formula & method & remark & result \\
\hline
In2Se3-oct/WSeS heterobilayer & r²SCAN+rVV10 with HSE06 band edges & this method failed a lab check: barrier for holes & hole barrier from WSeS into In2Se3-oct 0.869 eV \\
MoS2/MoTe2 heterobilayer & r²SCAN+rVV10 with HSE06 band edges & this method failed a lab check: barrier for holes & hole barrier from MoTe2 into MoS2 1.10 eV \\
MoxW1−xTe2 (x = 0.25)/WSeS heterobilayer & r²SCAN+rVV10 with HSE06 band edges & this method failed a lab check: barrier for holes & hole barrier from WSeS into Mo0.25W0.75Te2 -1.02 eV \\
ZrS2/WSi2N4 heterobilayer & r²SCAN+rVV10 with HSE06 band edges & unreliable, as it has next to no gap; this method failed a lab check: barrier for holes & hole barrier from WSi2N4 into ZrS2 1.34 eV \\
phosphorene on In2Se3-tet & r²SCAN+rVV10 with HSE06 band edges & this method failed a lab check: barrier for holes & hole barrier from In2Se3-tet into phosphorene -0.114 eV \\
MoxW1−xSe2 (x = 0.5)/HfS2 heterobilayer & r²SCAN+rVV10 with HSE06 band edges & this method failed a lab check: barrier for holes & hole barrier from HfS2 into Mo0.5W0.5Se2 -1.42 eV \\
TiNBr/TeO2 heterobilayer & r²SCAN+rVV10 with HSE06 band edges & this method failed a lab check: barrier for holes & hole barrier from TeO2 into TiNBr 0.335 eV \\
MoTe2 on TiNBr & r²SCAN+rVV10 with HSE06 band edges & unreliable, as it has next to no gap; this method failed a lab check: barrier for holes & hole barrier from TiNBr into MoTe2 -0.849 eV \\